First-principles data

CCSD(T) with measured sublimation enthalpies predicts that the reaction MoF5(g) + 5/2 chd(g) → Mo(s) + 5/2 C6H6(g) + 5 HF(g) (chd: 1,3-cyclohexadiene) has a ΔH_rxn(298 K) of -1.66 eV.

CCSD(T) with measured sublimation enthalpies and rev-vdW-DF2's formation energy of the solid predicts that the reaction of gaseous TiBr4 with 6 SiH4(g) to give solid TiSi2, 4 SiH3Br(g) and 6 H2(g) has a ΔH_rxn(298 K) of -0.82 eV.

ωB97M-V with measured sublimation enthalpies and rev-vdW-DF2's formation energy of the solid predicts that the net deposition reaction NbCl5 (g) + 13⁄4 SiH2Cl2 (g) -> NbSi2 (s) + 5⁄4 SiCl4 (g) + 13⁄2 HCl (g) (remark: this method missed its lab check) has a ΔH_rxn(298 K) of 1.40 eV.

ωB97M-V with measured sublimation enthalpies and rev-vdW-DF2's formation energy of the solid predicts that the reaction Ru(tmm)(CO)3(g) + SiH4(g) → RuSi(s) + 2 C2H4(g) + 3 CO(g) + H2(g) (tmm: trimethylenemethane) (remark: this method missed its lab check) has a ΔH_rxn(298 K) of -0.20 eV.

CCSD(T) with measured sublimation enthalpies predicts that the reaction Ir(CH2CHCHCH2)Cp(g) + 1/4 N2H4(g) → Ir(s) + CpH(g) + CH2CHCHCH2(g) + 1/4 N2(g) has a ΔH_rxn(298 K) of -0.30 eV.

ωB97M(2) with measured sublimation enthalpies and rev-vdW-DF2's formation energy of the solid predicts that the reaction WCl5(g) + 2 SiCl4(g) + 13/2 H2(g) → WSi2(s) + 13 HCl(g) (remark: the same calculation in ωB97M-V missed its lab check) has a ΔH_rxn(298 K) of 5.17 eV.

ωB97M-V with measured sublimation enthalpies and rev-vdW-DF2's formation energy of the solid predicts that the reaction RuCl2(CO)3(g) + 8 Al(CH3)3(g) → RuAl6(s) + 2 AlCl(g) + 3 CO(g) + 24 CH3(g) (remark: this method missed its lab check) has a ΔH_rxn(298 K) of 41.51 eV.

CCSD(T) with measured sublimation enthalpies gives the reaction Ru(acac)2(CO)2(g) + 2 H2(g) → Ru(s) + 9/2 C2H4(g) + 3 CO2(g) (acac: acetylacetonate) a ΔH_rxn(298 K) of 1.55 eV.

ωB97M-V with measured sublimation enthalpies predicts that the reaction Rh(C2H4)2(acac)(g) + 9/2 CH3CH(CH3)OH(g) → Rh(s) + Hacac(g) + 9/2 CH3C(CH3)O(g) + 4 CH4(g) (Hacac: acetylacetone (enol), acac: acetylacetonate) (remark: this method missed its lab check) has a ΔH_rxn(298 K) of -2.25 eV.

ωB97M(2) with measured sublimation enthalpies and rev-vdW-DF2's formation energy of the solid predicts that the reaction Ir(EtCp)(cod)(g) + Al(C2H5)3(g) → IrAl(s) + cyclo[C(CCH2)CHCHCHCH](g) + 7 C2H4(g) + H2(g) (cod: 1,5-cyclooctadiene) (remark: the same calculation in ωB97M-V missed its lab check) has a ΔH_rxn(298 K) of 5.94 eV.

ωB97M-V with measured sublimation enthalpies and rev-vdW-DF2's formation energy of the solid predicts that the reaction RhH(PF3)4(g) + Al(C2H5)3(g) → RhAl(s) + 4 PF3(g) + 3 C2H4(g) + 2 H2(g) (remark: this method missed its lab check) has a ΔH_rxn(298 K) of 1.89 eV.

ωB97M(2) with measured sublimation enthalpies and rev-vdW-DF2's formation energy of the solid gives the reaction 1/2 [NiCl2]2(g) + 2 SiH2I2(g) → NiSi(s) + SiCl2(g) + 2 H2(g) + 2 I2(g) (remark: the same calculation in ωB97M-V missed its lab check) a ΔH_rxn(298 K) of 1.39 eV.